Simulation summary

compound, case, functional, "shortest interfacial Mo-Ir bond, adsorbate Mo to substrate Ir [Å]"
MoCl5(ads) on clean Ir(111), "undissociated, 0.98 molecules/nm²", vdW-DF2, 2.57